Computed values

crystal; symmetry; system; functional; remark; result
tetragonal ScRhAu2; P4/mmm; uniaxial [110] strain of -1.5%; DFT (LDA); -; calculated band gap 0.00 eV
tetragonal Cs2K2OIBr; I4mm; lattice parameters set to Cs2Rb2OIBr values; DFT-PBEsol; without LO-TO splitting; highest zone-center phonon frequency 280 cm-1
cubic PdGa; Pm-3m; -; PET-OMat-S (machine-learned potential); without LO-TO splitting; highest zone-center phonon frequency 141 cm-1
MgPb2Sn2Se5; R3m; -; DFT-PBEsol; without LO-TO splitting; highest zone-center phonon frequency 227 cm-1